First-principles data

formula, space group, theory, result
hexagonal Ru3Rh, P63/mmc, r²SCAN, root-mean-square band velocity at EF 5.90 10⁵ m/s; Drude plasma frequency for E ∥ a 7.22 eV; unscreened plasma frequency along b 7.22 eV; c-axis plasma frequency 8.04 eV
hexagonal HfNbPt6, P63/mmc, r²SCAN, root-mean-square band velocity at EF 2.94 10⁵ m/s; Drude plasma frequency for E ∥ a 2.82 eV; unscreened plasma frequency along b 2.82 eV; c-axis plasma frequency 1.88 eV
Ta4GaC3, P63/mmc, r²SCAN, root-mean-square band velocity at EF 5.17 10⁵ m/s; Drude plasma frequency for E ∥ a 4.20 eV; unscreened plasma frequency along b 4.20 eV; c-axis plasma frequency 3.69 eV
tetragonal MoAlSi, I4mm, r²SCAN, root-mean-square band velocity at EF 3.03 10⁵ m/s; Drude plasma frequency for E ∥ a 3.66 eV; unscreened plasma frequency along b 3.66 eV; c-axis plasma frequency 2.99 eV
orthorhombic Sr3Ag, Pnma, r²SCAN, root-mean-square band velocity at EF 2.87 10⁵ m/s; Drude plasma frequency for E ∥ a 1.77 eV; unscreened plasma frequency along b 2.05 eV; c-axis plasma frequency 2.20 eV
hexagonal Ti4Al3, P6/mmm, r²SCAN, root-mean-square band velocity at EF 3.98 10⁵ m/s; Drude plasma frequency for E ∥ a 3.01 eV; unscreened plasma frequency along b 3.01 eV; c-axis plasma frequency 4.42 eV
rhombohedral Ni4AlGe3, R3, r²SCAN, root-mean-square band velocity at EF 3.15 10⁵ m/s; Drude plasma frequency for E ∥ a 3.19 eV; unscreened plasma frequency along b 3.19 eV; c-axis plasma frequency 2.59 eV
hexagonal Ti4C3S, P63/mmc, r²SCAN, root-mean-square band velocity at EF 3.19 10⁵ m/s; Drude plasma frequency for E ∥ a 2.06 eV; unscreened plasma frequency along b 2.06 eV; c-axis plasma frequency 2.10 eV
orthorhombic Y4Ni3Ir, Pmm2, r²SCAN, root-mean-square band velocity at EF 3.74 10⁵ m/s; Drude plasma frequency for E ∥ a 3.94 eV; unscreened plasma frequency along b 4.22 eV; c-axis plasma frequency 2.38 eV
tetragonal Ba5GeBr4, I4/m, r²SCAN, root-mean-square band velocity at EF 5.33 10⁵ m/s; Drude plasma frequency for E ∥ a 2.73 eV; unscreened plasma frequency along b 2.73 eV; c-axis plasma frequency 3.26 eV
hexagonal BaCuAs, P63/mmc, r²SCAN, root-mean-square band velocity at EF 3.29 10⁵ m/s; Drude plasma frequency for E ∥ a 0.94 eV; unscreened plasma frequency along b 0.94 eV; c-axis plasma frequency 0.55 eV
tetragonal Pt3Cd2, P4/m, r²SCAN, root-mean-square band velocity at EF 5.59 10⁵ m/s; Drude plasma frequency for E ∥ a 4.30 eV; unscreened plasma frequency along b 4.30 eV; c-axis plasma frequency 4.64 eV
cubic Sc3TlB, Pm-3m, r²SCAN, root-mean-square band velocity at EF 2.89 10⁵ m/s
tetragonal Hf4TaN4, I4/m, r²SCAN, root-mean-square band velocity at EF 5.00 10⁵ m/s; Drude plasma frequency for E ∥ a 4.05 eV; unscreened plasma frequency along b 4.05 eV; c-axis plasma frequency 2.90 eV
A15 Mo3Ir, -, r²SCAN, root-mean-square band velocity at EF 3.17 10⁵ m/s; Drude plasma frequency for E ∥ a 4.32 eV; unscreened plasma frequency along b 4.32 eV; c-axis plasma frequency 4.32 eV
hexagonal CaCuP, P63/mmc, r²SCAN, root-mean-square band velocity at EF 2.40 10⁵ m/s; Drude plasma frequency for E ∥ a 0.59 eV; unscreened plasma frequency along b 0.59 eV; c-axis plasma frequency 0.32 eV
Ca3Hg, Pnma, r²SCAN, root-mean-square band velocity at EF 3.58 10⁵ m/s; Drude plasma frequency for E ∥ a 2.11 eV; unscreened plasma frequency along b 2.11 eV; c-axis plasma frequency 2.10 eV
tetragonal ordered Hf0.5Zr0.5N, P4/mmm, r²SCAN, root-mean-square band velocity at EF 10.89 10⁵ m/s; Drude plasma frequency for E ∥ a 8.99 eV; unscreened plasma frequency along b 8.99 eV; c-axis plasma frequency 9.12 eV
tetragonal Hf2ZrSi2, P4/mbm, r²SCAN, root-mean-square band velocity at EF 3.73 10⁵ m/s; Drude plasma frequency for E ∥ a 3.50 eV; unscreened plasma frequency along b 3.50 eV; c-axis plasma frequency 4.10 eV
hexagonal SrAg4Cd, P-6m2, r²SCAN, root-mean-square band velocity at EF 8.93 10⁵ m/s; Drude plasma frequency for E ∥ a 4.88 eV; unscreened plasma frequency along b 4.88 eV; c-axis plasma frequency 8.11 eV
L12 Zr3In, -, r²SCAN, root-mean-square band velocity at EF 4.28 10⁵ m/s; Drude plasma frequency for E ∥ a 3.81 eV; unscreened plasma frequency along b 3.81 eV; c-axis plasma frequency 3.81 eV
hexagonal Sc2Co3Si, P63/mmc, r²SCAN, root-mean-square band velocity at EF 1.84 10⁵ m/s; Drude plasma frequency for E ∥ a 1.59 eV; unscreened plasma frequency along b 1.59 eV; c-axis plasma frequency 2.94 eV
Cu2In3, P-3m1, r²SCAN, root-mean-square band velocity at EF 11.13 10⁵ m/s; Drude plasma frequency for E ∥ a 7.69 eV; unscreened plasma frequency along b 7.69 eV; c-axis plasma frequency 7.38 eV
orthorhombic Ti2Ge3, Cmce, r²SCAN, root-mean-square band velocity at EF 2.97 10⁵ m/s; Drude plasma frequency for E ∥ a 2.49 eV; unscreened plasma frequency along b 1.62 eV; c-axis plasma frequency 2.98 eV